{"formula": "Sb2Se3", "case": "sheet", "xc": "HSE06@PBE", "ionization potential [eV]": 5.39}
{"formula": "Ni4HfSi2", "sg": "P42/mnm", "xc": "HSE06", "N(E) within ~0.4 eV of EF [states/eV per atom]": 0.505}
{"formula": "LuCuAs2", "sg": "P4/nmm", "case": "(100) surface, 9.5 Å film", "xc": "HSE03", "work function [eV]": 4.57}
{"formula": "Be3HgMgZnTe6", "sg": "Cm", "xc": "r2SCAN", "mh* (harmonic average over directions) [mₑ]": 0.459, "mixing enthalpy with respect to P3m1 Be3HgZn2Te6 and P3m1 Be3HgMg2Te6 [meV/atom]": 3.478}
{"formula": "Cu5Ni3Pt2", "sg": "P-6m2", "case": "Au_Pt, with 25% gold", "xc": "HSE06", "largest local spin magnetic moment μ_spin [Bohr magnetons]": 1.221}
{"formula": "Zn3CaGe2(100) surface", "sg": "C2/m", "case": "film thickness 14.4 Å", "xc": "r²SCAN+rVV10", "work function [eV]": 4.32}
{"formula": "NiGe4(101) surface", "sg": "P4/nbm", "case": "film thickness 5.7 Å", "xc": "vdW-DF-C09", "N(E) within ~0.2 eV of EF [states/eV per atom]": 0.407}
{"formula": "CuIr8(100) surface", "sg": "I4/mmm", "case": "film thickness 16.2 Å", "xc": "LDA", "remark": "doubtful: it includes the strain energy of another functional's geometry", "specific surface energy [J m-2]": 4.00}
{"formula": "CuPd2Ta(110) surface", "sg": "P4/mmm", "case": "film thickness 6.0 Å", "xc": "r2SCAN", "work function [eV]": 4.60}
{"formula": "PtFeSc2", "sg": "Fm-3m", "case": "neutral Vac_Fe, calculated in a cell of 32 atoms", "xc": "PBEsol", "N(E) within ~0.4 eV of EF [states/eV per atom]": 0.586, "spin polarization near EF [%]": 5.12, "largest local spin magnetic moment μ_spin [Bohr magnetons]": 0.524}
{"formula": "CuIrTi4(110) surface", "sg": "P4/mmm", "case": "film thickness 8.5 Å", "xc": "SevenNet-l3i5 (machine-learned potential)", "specific surface energy [J m-2]": 1.51}
{"formula": "Al2InZn2(100) surface", "sg": "I4/mmm", "case": "film thickness 4.0 Å", "xc": "BEEF-vdW", "work function [eV]": 4.39}
{"formula": "IrHf2Si2(100) surface", "sg": "Immm", "case": "film thickness 5.6 Å", "xc": "TM", "remark": "doubtful: it includes the strain energy of another functional's geometry", "specific surface energy [J m-2]": 2.85}
{"formula": "antiferrodistortive TiSrO3", "case": "N_O (6-fold site), with 16.7% nitrogen", "xc": "PBEsol+U", "net μ_spin per cell [Bohr magnetons]": 1, "largest local spin magnetic moment μ_spin [Bohr magnetons]": 0.562}
{"formula": "Fe5Ge(11-20) surface", "sg": "P-3m1", "case": "film thickness 8.0 Å", "xc": "SOGGA", "work function [eV]": 4.85}
{"formula": "Al2Ga6NP7", "sg": "R3m", "case": "S_P (site 3 of 7), 1/21 substitution", "xc": "PBEsol", "remark": "doubtful: it relaxed to a cell whose proportions differ from the given one's by over 8%", "ΔE_sub [eV]": 0.04}
{"formula": "SnAgSc", "sg": "P63mc", "xc": "PBEsol", "N(E) within ~0.2 eV of EF [states/eV per atom]": 0.241}
{"formula": "GaInSe2", "sg": "P-6m2", "xc": "HSE06+D3(BJ)", "computed largest gap near EF [eV]": 1.232, "computed energy of the lowest unoccupied state relative to the highest occupied state [eV]": 1.232}
{"formula": "Nb17YC9", "sg": "R3m", "xc": "HSE06", "N(E) within ~0.4 eV of EF [states/eV per atom]": 0.341}
{"formula": "Cu3Ca2Ge", "sg": "P63/mmc", "case": "neutral Vac_Cu, 36-atom cell, μi = μi(pure element)", "xc": "LDA", "remark": "doubtful: it includes the strain energy of another functional's geometry", "ΔEf [eV]": 1.02}
{"formula": "KBiSSe", "sg": "R3m", "case": "(11-20) surface, 6.2 Å film", "xc": "rMS-RPBEl", "E_vac − E_CBM [eV]": 3.01}
{"formula": "InHf4C2Sb(11-20) surface", "sg": "P-6m2", "case": "film thickness 8.3 Å", "xc": "r2SCAN", "computed energy band gap [eV]": 0.00}
{"formula": "α-USi2(100) surface", "case": "film thickness 3.8 Å", "xc": "HSEsol", "remark": "doubtful: it includes the strain energy of another functional's geometry", "specific surface energy [J m-2]": 1.87}
{"formula": "Cr2W3V3", "case": "(010) surface slab, thickness ≈ 8 Å, indexed as {110} in the underlying tetragonal cell", "xc": "HSE06", "work function [eV]": 4.89}